Calculated properties

We ran vdW-DF2 on Pd(111) with adsorbed H2O and no other surface species or termination layer (molecular adsorption, coverage 0.95 nm⁻²) (remark: the same calculation in r2SCAN+rVV10 missed its lab check) and found that its binding energy to the surface (negative if bound) is -0.31 eV.
When a (001) superlattice of perovskite SrTiO3 and SrSnO3 (1 and 1 cation planes in turn, stress-free, space group P1) is calculated with r²SCAN+rVV10 (remark: not checked against measurements; its symmetry isn't settled), the O weight at the valence band maximum (VBM) is 0.98, the Ti character of the CBM is 0.92 and the O character of the CBM is 0.06.
When the gas-phase reaction Al(CH3CH(CH2)CH3)2(acac) → AlH(CH3CH(CH2)CH3)(acac) + CH3C(CH2)CH3 (acac: acetylacetonate) is calculated with r²SCAN+rVV10//PBE0-D3(BJ) (remark: the same calculation in ωB97M-V missed its lab check on main-group barriers), the one-step enthalpy of activation, 298 K is 183.6 kJ mol⁻¹.
We ran DFT (LDA) on polar orthorhombic (Pca21) Hf0.5Zr0.5O2 with Sc on 6.25% of the cation sites and compensating vacancies on 1.56% of the O sites ((001) film at -1% biaxial strain, one quasi-random Hf15Zr15Sc2O63 cell, uniform polarization reversal with oxygen crossing the cation planes, through Pbcm) (remark: the same calculation in r2SCAN+rVV10 missed its lab check; real films switch at far lower fields) and found that its intrinsic switching field from the maximum slope of the energy path, forward is 20.0 MV/cm and its intrinsic E_c from the steepest slope of the path (backward) is 19.3 MV/cm.